DFT results

PaLaBa$_{2}$O$_{6}$ in P2$_{1}$/c, No. 14 by DFT-r2SCAN → r2SCAN E$_{g}$ w/o SOC 3.76 eV
NpInLi$_{2}$O$_{6}$ in R3, No. 146 by DFT-r2SCAN → r2SCAN E$_{g}$ w/o SOC 1.16 eV
La$_{4}$N$_{2}$Te$_{2}$S in C2/m, No. 12 by DFT-r2SCAN → r2SCAN E$_{g}$ w/o SOC 0.86 eV
Au$_{3}$AgRb$_{2}$I$_{8}$ in C2/c, No. 15 by DFT-r2SCAN → r2SCAN E$_{g}$ w/o SOC 0.77 eV
C$_{8}$H$_{16}$N$_{6}$O$_{6}$S$_{2}$ in P$\bar{1}$, No. 2 by DFT-r2SCAN → r2SCAN E$_{g}$ w/o SOC 4.40 eV
SnZnSbP in Cc, No. 9 by DFT-r2SCAN → r2SCAN E$_{g}$ w/o SOC 0.60 eV
Ba$_{3}$BiB$_{3}$O$_{9}$ in R$\bar{3}$, No. 148 by DFT-r2SCAN → r2SCAN E$_{g}$ w/o SOC 3.82 eV
KAgS2 in C2/c by DFT-r2SCAN → r2SCAN E$_{g}$ w/o SOC 1.53 eV
PtMgBi$_{2}$O$_{6}$ in P2$_{1}$/c, No. 14 by DFT-r2SCAN → r2SCAN E$_{g}$ w/o SOC 1.81 eV
C16H13ClINO in P-1 by DFT-r2SCAN → r2SCAN E$_{g}$ w/o SOC 2.96 eV
CrAgRbO$_{4}$ in P31c, No. 159 by DFT-r2SCAN → r2SCAN E$_{g}$ w/o SOC 2.43 eV
TiCs$_{2}$Te$_{3}$ in Cmcm, No. 63 by DFT-r2SCAN → r2SCAN E$_{g}$ w/o SOC 0.68 eV
Rb3Ac3ZrO8 in R-3m by DFT-r2SCAN → r2SCAN E$_{g}$ w/o SOC 3.10 eV
magnesium selenide in P6$_{3}$/m, No. 176 by DFT-r2SCAN → r2SCAN E$_{g}$ w/o SOC 3.55 eV; vs measured: MgSe (zincblende, F-43m): band gap 4.0 eV
CdCuAgGeSe$_{4}$ in I$\bar{4}$, No. 82 by DFT-r2SCAN → r2SCAN E$_{g}$ w/o SOC 0.16 eV
InCuSrP2 in C2/m, #12 by DFT-r2SCAN → r2SCAN E$_{g}$ w/o SOC 0.50 eV
V$_{2}$Ni$_{3}$S$_{8}$ in Pbam, No. 55 by DFT-r2SCAN → r2SCAN E$_{g}$ w/o SOC 0.32 eV
SrCaSi in F-43m by DFT-r2SCAN → r2SCAN E$_{g}$ w/o SOC 0.66 eV
K$_{2}$HF in R$\bar{3}$m, No. 166 by DFT-r2SCAN → r2SCAN E$_{g}$ w/o SOC 4.04 eV
N$_{2}$H$_{10}$P$_{2}$O$_{8}$ in P2$_{1}$/c, No. 14 by DFT-r2SCAN → r2SCAN E$_{g}$ w/o SOC 6.62 eV
Ti$_{6}$Ca$_{2}$O$_{11}$N$_{2}$ in Cm, No. 8 by DFT-r2SCAN → r2SCAN E$_{g}$ w/o SOC 2.69 eV
ZnCdK$_{2}$Cl$_{6}$ in R$\bar{3}$, No. 148 by DFT-r2SCAN → r2SCAN E$_{g}$ w/o SOC 2.98 eV
C$_{16}$H$_{10}$F$_{2}$N$_{2}$ in P2$_{1}$/c, No. 14 by DFT-r2SCAN → r2SCAN E$_{g}$ w/o SOC 2.58 eV
Sn$_{2}$FrCl$_{5}$ in I4/mcm, No. 140 by DFT-r2SCAN → r2SCAN E$_{g}$ w/o SOC 3.30 eV